Computed values

the gas-phase reaction Ru(PhEt)(chd) → Ru(PhEt) + chd, PhEt: ethylbenzene, chd: 1,3-cyclohexadiene; a collision-limit estimate on PBE0-D3(BJ) with Lindemann falloff (remark: not checked against measurements; the products need a change of spin); common logarithm of an upper bound to k in s⁻¹ at 300 °C, N2 bath gas at 100 Pa -10.5
CaF2-type PtGa2, crystal structure from r2SCAN; HSE06; ballistic conductance per unit area across the (001) plane 0.944 ×10¹⁵ S/m²; ballistic conductance per unit area across the (110) plane 0.897 ×10¹⁵ S/m²; ballistic conductance per unit area across the (111) plane 0.943 ×10¹⁵ S/m²
a-InGaZnO (In:Ga:Zn = 3:1:2), O atom (bonded to 1 In, 1 Ga and 1 Zn; to 1 In, 1 Ga and 2 Zn without the defect; 1.80 Å from the defect) at interstitial H (charge +1; as a hydroxyl; nearest metals In at 2.6 Å, In at 2.7 Å, In at 2.7 Å, Zn at 2.9 Å and Ga at 3.0 Å); HSE06 on r2SCAN geometries (remark: such values missed their lab check; a learned potential made the glass; the structure isn't a minimum in HSE06); electric quadrupole coupling constant C_Q of the O-17 nucleus 4.11 MHz
isolated W atom on substrate-free 1H-WSe2 single layer with a through-thickness Se divacancy, one Se atom missing from each face at the same lateral site, transition state for permeation through the layer; r2SCAN+rVV10; magnitude of z relative to the sheet midplane 0.46 Å; Bader charge on the W atom 0.23 e; Hirshfeld atomic spin moment, W 1.31 μ_B; net magnetic moment (spin) 2 μ_B; shortest W-W distance 2.43 Å; d_min(W–Se) 2.71 Å
diamond-cubic germanium (space group Fd-3m), substitutional boron atom (BGe); HSE06; r_min(B–Ge), charge state q = -1 2.16 Å; magnitude of the B displacement from its lattice site for defect charge -1 0.04 Å
perovskite SrTiO3 with 1 Hf for Ti in 4 formula units, (110) film at -2% biaxial strain, space group P1, pseudocubic axes a ≤ b; PBEsol on r2SCAN+rVV10 geometries (remark: not checked against measurements; for one orientation of the dopants); average a-axis dynamical effective charge of titanium 6.51 e; average Born effective charge of Ti along the b axis 6.55 e; mean Z*cc(Ti) 6.92 e; average a-axis dynamical effective charge of oxygen -3.01 e; average Born effective charge of O along the b axis -3.02 e; mean Z*cc(O) -3.12 e
a bilayer of MoSSe (S-Mo-Se from the bottom) on MoSe2 sliding from AbA BaB to AbA CbC stacking, sites lettered from the bottom, anions in capitals, strained to a common lattice; LDA (remark: not checked against measurements); a 3.211 Å; change in electrostatic potential difference across the slab (vacuum above minus vacuum below) -23.5 mV; half the magnitude of the change in 2D out-of-plane polarization on switching 0.104 pC/m; sliding barrier Eb from the AbA BaB state 31.17 meV per unit cell; sliding barrier per area (initial stacking AbA BaB) 3.490 meV Å⁻²; E_barrier (sliding from AbA CbC) 5.73 meV per unit cell
single gas-phase pair of neutral Mn and Se atoms, Φ = V/VC, with VC the bare-nucleus Coulomb repulsion, lowest electronic state found; scalar-relativistic r2SCAN (remark: not checked against measurements); V(r)/[Z₁Z₂e²/(4πε₀r)] at a separation of 0.6 Å 0.0377; V(r)/[Z₁Z₂e²/(4πε₀r)] at a separation of 0.7 Å 0.0264; V(r)/[Z₁Z₂e²/(4πε₀r)] at a separation of 0.8 Å 0.0184; V(r)/[Z₁Z₂e²/(4πε₀r)] at a separation of 0.9 Å 0.0127; V(r)/[Z₁Z₂e²/(4πε₀r)] at a separation of 1 Å 0.00871; V(r)/[Z₁Z₂e²/(4πε₀r)] at a separation of 1.1 Å 0.00600
α-quartz SiO2(0001) with 9.7 F per nm², etch step (*O)2SiF2 + HF(g) + HF(g) → (*O)SiF3 + *OH + HF(g) (HF breaking the Si-O back bond, with a second HF as the proton's relay), 1.44 nm² cell; HSE06-D3(BJ)//r2SCAN+rVV10 (remark: not checked against measurements; a better way to the gas may need less); desorption energy of the gas-phase product 0.25 eV
gas-phase dissociative ionization e⁻ + PGMEA → CH3OCH2CH(O)CH3 + CH3CO⁺ + 2 e⁻, parent molecule: 1-methoxy-2-propyl acetate; PBE0-D3(BJ)//ωB97X-D3(BJ); thermochemical onset at 0 K 11.18 eV
gaseous ReCl2⁻, quintet, anion of: rhenium dichloride; ωB97X-D3(BJ); distance from central Re to ligand Cl 2.327 Å; θ_Cl-Re-Cl 180 °
gas-phase reaction SiF2I2 → SiF2 + I2; ωB97M(2)//PBE0-D3(BJ) (remark: the same calculation in ωB97M-V missed its lab check on main-group barriers); ΔH‡(298 K), single step 349.2 kJ/mol
sphalerite-structure GaN:(Zn,Zr) with 12.5 at.% Zn and 12.5 at.% Zr relative to all cations, zero pressure, one Ga36Zn6Zr6N48 SQS; r2SCAN+rVV10; average volume per cation 23.75 Å3
polar orthorhombic (Pca21) HfO2 with Lu on 3.12% of the cation sites and Ta on 3.12% of the cation sites, 0 GPa, Hf30LuTaO64 quasirandom supercell, single configuration, single domain, 1-axis on the long axis, 3-axis on the polarization vector as defined from cubic fluorite; r2SCAN+rVV10; clamped-ion e33 0.62 C/m²; internal-strain contribution to the piezoelectric constant e33 -2.02 C/m²; clamped-ion elastic constant C33 453 GPa
ordered Hf0.5Zr0.5O2 (space group Pc), pair made of hydrogen in an interstitial position and tungsten at the hafnium position (H_i–W_Hf), ordered alloy, lowest-energy configuration for each charge state; HSE06 (remark: not checked against measurements); (0/−) defect level above the top of the valence band 4.16 eV; shift per unit pressure of the (0/-1) defect level measured from the valence band edge, ET − EV 32 meV/GPa; rate of change with pressure of EC − ET for the (0/-1) level -22 meV/GPa
precursor complex in the gas-phase ligand metathesis of HfCl4 with Zn(C2H5)2 giving Hf(C2H5)Cl3 and Zn(C2H5)Cl, spin-zero state; ωB97X-D3(BJ); Hf–Cl separation for the bond that undergoes scission in the reaction 2.39 Å; Hf–Cl Mayer BO (bond cleaved in the reaction) 0.95; Zn–C separation for the bond that undergoes scission in the reaction 2.05 Å; Zn–C Mayer BO (bond cleaved in the reaction) 0.65; Hf-C internuclear distance for the bond formed in going from reactants to products 2.51 Å; Hf-C Mayer bond order (bond formed by the reaction) 0.41
cassiterite (tin dioxide), nitrogen at the oxygen position (NO), charge +3, spin 1, about C1 symmetry, nucleus: Sn with 6 O at 1.98 to 2.31 Å, 2.99 Å from the atom with the most spin; HSE06 (remark: this charge is never the stable one; the isotropic part lacks core polarization); tin-119 hyperfine tensor eigenvalue with the smallest absolute value -58.3 MHz; ¹¹⁹Sn hyperfine A-tensor eigenvalue with the second-largest absolute value -58.6 MHz; tin-119 hyperfine tensor eigenvalue with the largest absolute value -85.0 MHz
single Sc atom on freestanding monolayer h-BN with a tetravacancy (one N and its three nearest neighbours missing); RPBE on r2SCAN+rVV10 geometries (remark: not checked against measurements; leaving the opening costs more); energy barrier for passing through the monolayer from the landing site 0.05 eV
tricarbonyl(2,3-dimethylbutadiene)ruthenium adsorbed on bare W(110), not dissociated, surface concentration 0.88E14 cm-2; vdW-DF2 (remark: at best metastable, as a reacted form is lower in r2SCAN+rVV10); shortest adsorbate–surface C–W distance 2.18 Å
scandium chloride (Sc7Cl12) (space group R-3); r2SCAN+rVV10//rev-vdW-DF2 (remark: not checked against measurements; has imaginary modes; its phonons are doubtful; open d shells are described poorly without a U; counts from a magnetic state of an element, which rev-vdW-DF2 finds nonmagnetic); Gibbs free energy of formation at 200 °C from solid Sc and Cl2 gas at 1 bar (harmonic approximation) -1.895 eV/atom; Gibbs free energy of formation at 300 °C from solid Sc and Cl2 gas at 1 bar (harmonic approximation) -1.844 eV/atom; Gibbs free energy of formation at 400 °C from solid Sc and Cl2 gas at 1 bar (harmonic approximation) -1.793 eV/atom
bismuth-doped Hf0.5Zr0.5O2 in the polar Pca2_1 phase, Bi on 12.5% of cation sites with compensating V_O on 3.12% of O sites, zero pressure, one Hf14Zr14Bi4O62 SQS; r2SCAN+rVV10; average Born effective charge of Bi 4.56 e; average Born effective charge of Hf 5.28 e; average Born effective charge of Zr 5.34 e; average Born effective charge of O -2.69 e
wurtzite AlN with Be on 4.17% of the cation sites and Hf on 4.17% of the cation sites, stress-free, one quasi-random Al44Be2Hf2N48 cell; HSE06 (remark: this method missed its lab check); theoretical band gap (counting any defect levels) 5.3 eV
Zr(NEtMe)4 adsorbed on bare MgO(100), coverage 0.71 per nm², intact; ωB97M-V//r2SCAN+rVV10 (remark: not checked against measurements); Ead (negative values indicate attraction to the surface) -2.01 eV
Si0.5Ge0.5(100)-(2×1) with one H per dimer atom, etch step H(g) → H (on the site's own Si), with the surface's Ge-Si parted (the first reaction of H• near the Si-Ge dimer bond of (*Ge)2(*GeH)SiH), Si site with initial d(Si–H) = 1.49 Å and d(Si–Ge) = 2.38, 2.39, 2.44 Å, 1.22 nm² supercell; RPBE//r2SCAN+rVV10 (remark: not checked against measurements; one random arrangement of the alloy); reaction energy relative to the separated reactants -1.15 eV
InGaZnO4 (space group P2/m), vacancy of Ga next to a vacancy of O, with its cations ordered, on the O site with 2 Ga + 2 Zn neighbours at a mean 1.99 Å, net spin 2 μB at charge +1 and 1 μB at charge 0; DD-r2SCAN + one-dimensional multiphonon theory with HSE06 coupling (remark: one charge is never the lowest (negative U); from an extrapolated curve; near or past the s-wave limit, so it only shows fast capture; such values missed their lab check badly, and real capture can be far faster); direct MPE hole capture cross section at room temperature (initial charge 0) 3.5e-15 cm²
interstitial H near the interface of Si3N4 on the polar faces of Al0.25Ga0.75N, 3.6 Å into the Al0.25Ga0.75N from interface 1, the metal face, (0001), of Al0.25Ga0.75N against Si3N4, bonded to 1 N at charge +1, bonded to 1 Al + 2 Ga at charge -1; HSE06 (remark: one site in one model; its depth differs with its charge); total spin moment in charge state -1 0.00 μ_B; length of the shortest bond formed by the H atom, with Al, charge state -1 1.758 Å; net atomic charge on the H atom from IAO population analysis, charge state -1 -0.28 e
Langmuir–Hinshelwood step Al(CH3)3* + MoO2Cl2* → Al(CH3)3Cl* + MoO2Cl* on Mo(110); r2SCAN+rVV10//rev-vdW-DF2 (remark: the same calculation in rev-vdW-DF2 missed its lab check; only an estimate, as no saddle converged; the top lies below the separated reactants or products); energy barrier measured from the isolated adsorbed reactants 0.94 eV
Mo(110) (bare) against a-Si3N4 terminated by NH2 at 4.3 per nm² and NH at 4.3 per nm², initial uptake of bis(ethylbenzene)molybdenum after the inhibitor ethanol (100 Pa; a full layer wherever it stays), at 10 Pa precursor; transition-state theory on rev-vdW-DF2//r2SCAN+rVV10 (no better than guessing on published processes) (remark: this method missed its lab check on sticking probabilities; first steps on ideal surfaces, not a film's selectivity; one patch of a glass that a learned potential made; the slab has a lower form; this approach missed its lab check on selectivity; uptake on Mo(110) is rough; uptake on Si3N4 is rough); decadic logarithm of the uptake rate ratio r(Mo(110))/r(Si3N4) at 150 °C 5.3; decadic logarithm of the uptake rate ratio r(Mo(110))/r(Si3N4) at 250 °C 4.4; decadic logarithm of the uptake rate ratio r(Mo(110))/r(Si3N4) at 350 °C 3.9
H scission step SiHOC(CH3)(CHC(CH3)(O))* → SiOC(CH3)(CHC(CH3)(O))* + H* on the Si termination of NiSi2(111); harmonic transition-state theory on optB88-vdW//rev-vdW-DF2 (remark: the same calculation in rev-vdW-DF2 missed its lab check on barriers); 200 °C forward rate constant, log10(k/s⁻¹) 7.0; 300 °C forward rate constant, log10(k/s⁻¹) 8.1; 400 °C forward rate constant, log10(k/s⁻¹) 8.9; base-10 logarithm of the per-site reverse rate constant in s⁻¹ at 300 °C and unit coverages 9.0
polar orthorhombic (Pca21) ZrO2 with Cd on 6.25% of the cation sites and compensating vacancies on 3.12% of the O sites, stress-free, one quasi-random Zr30Cd2O62 cell; r²SCAN (remark: not checked against measurements); BH 196 GPa; G_VRH 92 GPa
Si(100)-(2×1)-H phase with all dimers doubly occupied as H–Si–Si–H, band of the twist of CH2 bonded to C and N (one mode per cell) at the reacting site after the step Si-H* + Hf(NEtMe)4 → Si-NEtMe* + HfH(NEtMe)3, 1.2 nm² surface cell; r2SCAN+rVV10 (remark: the product may have lower forms); proportion of the band due to the named motion 61 %
gas-phase dissociative electron attachment e⁻ + AlMe(O2CH) → AlMe + O2CH⁻; PBE0-D3(BJ)//ωB97X-D3(BJ) (remark: not checked against measurements); thermochemical onset at 0 K 0.84 eV